- RuAl2 (space group I4/mmm, #139), -1% biaxial strain in the (001) plane: MACE-MPA-0 (machine-learned potential) energy relative to the unstrained cell 2.861 meV/atom, mean in-plane stress, positive in tension -3.392 GPa
- B-Ta2O5, +2.4% biaxial strain in the (001) plane: SevenNet-0 (machine-learned potential) energy relative to the unstrained cell 9.933 meV/atom, mean in-plane stress, positive in tension 5.294 GPa
- BaSrTi2O6 (space group I4mm, #107), +1% uniaxial strain along [100]: rigid-ion Morse (force field) (remark: doubtful) energy relative to the unstrained cell 0.934 meV/atom, uniaxial stress, positive in tension 2.373 GPa
- PdNiSi (space group P-62m, #189), +2% biaxial strain in the (11-20) plane, other dimensions held: PET-OMat-S (machine-learned potential) energy relative to the unstrained cell 11.77 meV/atom, mean in-plane stress, positive in tension 6.975 GPa
- ordered Ge0.4Si0.6 (space group C2/m, #12), +2.4% biaxial strain in the (001) plane: Tersoff (force field) energy relative to the unstrained cell 11.45 meV/atom, mean in-plane stress, positive in tension 3.554 GPa
- BN (space group Fmm2, #42), -1.5% biaxial strain in the (010) plane: rev-vdW-DF2 energy relative to the unstrained cell 14.34 meV/atom, mean in-plane stress, positive in tension -17.42 GPa
- CuInSe2 (space group R3m), -0.75% biaxial strain in the (10-10) plane: MACE-MPA-0 (machine-learned potential) energy relative to the unstrained cell 0.680 meV/atom, mean in-plane stress, positive in tension -0.580 GPa
- WS2, isolated sheet, +0.75% biaxial strain in its plane: LDA energy relative to the unstrained cell 1.623 meV/atom, mean in-plane stress, positive in tension 1.406 N/m
- trigonal Te (space group P3121), +1.5% uniaxial strain along [11-20]: PBE+D3(BJ) energy relative to the unstrained cell 0.707 meV/atom, uniaxial stress, positive in tension 0.461 GPa
- HfSiO4 (space group Ima2, #46), +1% uniaxial strain along [100]: PBE energy relative to the unstrained cell 0.536 meV/atom, uniaxial stress, positive in tension 0.744 GPa
- In6Sb5N (space group P31m), -1.2% biaxial strain in the (0001) plane: PET-OMAD-S (machine-learned potential) energy relative to the unstrained cell 2.574 meV/atom, mean in-plane stress, positive in tension -1.166 GPa
- In4Al4As7Sb (space group Pm, #6), -0.5% biaxial strain in the (001) plane: PBE energy relative to the unstrained cell 0.343 meV/atom, mean in-plane stress, positive in tension -0.408 GPa
- stannite Cu2HgSnSe4, +3% shear strain between [100] and [001]: PBE energy relative to the unstrained cell 2.040 meV/atom, shear stress 0.844 GPa
- FeB-type HfSi (space group Pnma), +1.5% biaxial strain in the (001) plane: PBEsol (remark: doubtful) energy relative to the unstrained cell 7.298 meV/atom
- Mo2Te3S, sheet, +2.4% biaxial strain in its plane: r2SCAN+SOC energy relative to the unstrained cell 14.18 meV/atom, mean in-plane stress, positive in tension 2.622 N/m
- InGa2As2Sb (space group P3m1), +1.2% uniaxial strain along [1-100]: PBE+D3(BJ) energy relative to the unstrained cell 0.901 meV/atom, uniaxial stress, positive in tension 0.875 GPa
- cubic perovskite LaAlO3, +1% uniaxial strain along [001]: PET-OMat-S (machine-learned potential) energy relative to the unstrained cell 0.845 meV/atom, uniaxial stress, positive in tension 2.449 GPa
- In2CrO6 (space group P-31m), +3% uniaxial strain along [0001]: PBEsol energy relative to the unstrained cell 5.711 meV/atom, uniaxial stress, positive in tension 5.701 GPa
- B1 PbSe, +0.5% biaxial strain in the (111) plane: LAK energy relative to the unstrained cell 0.321 meV/atom, mean in-plane stress, positive in tension 0.367 GPa
- tetragonal Cu2CdGeSe4, -3.6% biaxial strain in the (001) plane: PBEsol+U energy relative to the unstrained cell 13.88 meV/atom, mean in-plane stress, positive in tension -2.780 GPa
- ordered Zr0.25Ti1.75N (space group Cm, #8), -2% biaxial strain in the (001) plane: PET-OMat-S (machine-learned potential) energy relative to the unstrained cell 9.117 meV/atom, mean in-plane stress, positive in tension -6.550 GPa
- Mg2ScTa (space group Pmm2), +0.8% biaxial strain in the (001) plane: PET-OMat-S (machine-learned potential) energy relative to the unstrained cell 1.052 meV/atom, mean in-plane stress, positive in tension 1.005 GPa
- Li2AgSb (space group Cmcm, #63), +0.8% biaxial strain in the (001) plane: PBE energy relative to the unstrained cell 0.398 meV/atom, mean in-plane stress, positive in tension 0.464 GPa
- Cs2PtCl6 (space group Fm-3m, #225), +1.5% uniaxial strain along [001], other dimensions held: PBE energy relative to the unstrained cell 0.325 meV/atom, uniaxial stress, positive in tension 0.207 GPa
- Pb2O3 (space group Cmcm), +2% uniaxial strain along [100], other dimensions held: PET-MAD-S 1.6 (machine-learned potential) energy relative to the unstrained cell 3.794 meV/atom, uniaxial stress, positive in tension 3.896 GPa
- Ba4ScSbTa2O12 (space group P4/mmm, #123), +2% uniaxial strain along [110]: SevenNet-0 (machine-learned potential) energy relative to the unstrained cell 3.703 meV/atom, uniaxial stress, positive in tension 3.862 GPa
- Li2SbNbO6 (space group R-3, #148), -2% uniaxial strain along [11-20]: PBE (remark: doubtful: it includes the strain energy of another functional's geometry) energy relative to the unstrained cell 7.497 meV/atom
- ordered Sc0.625Al0.375N (space group R-3m, #166), -4.5% uniaxial strain along [1-100], other dimensions held: SevenNet-l3i5+D3(BJ) (machine-learned potential) energy relative to the unstrained cell 27.46 meV/atom, uniaxial stress, positive in tension -20.45 GPa
- Hg4Zn4S7Se (space group P3m1, #156), -4.5% uniaxial strain along [0001]: PET-OMat-S (machine-learned potential) energy relative to the unstrained cell 12.87 meV/atom, uniaxial stress, positive in tension -3.674 GPa
- Ni3Cu3Sn2 (space group Pm), +3% biaxial strain in the (001) plane, other dimensions held: PET-OMat-S (machine-learned potential) energy relative to the unstrained cell 21.44 meV/atom, mean in-plane stress, positive in tension 7.706 GPa
- NbCo2 (space group Fd-3m, #227), +1% biaxial strain in the (111) plane, other dimensions held: PET-OMat-S (machine-learned potential) energy relative to the unstrained cell 3.616 meV/atom, mean in-plane stress, positive in tension 4.417 GPa
- delafossite CuInO2, +2.25% biaxial strain in the (0001) plane, other dimensions held: r²SCAN energy relative to the unstrained cell 11.14 meV/atom, mean in-plane stress, positive in tension 5.528 GPa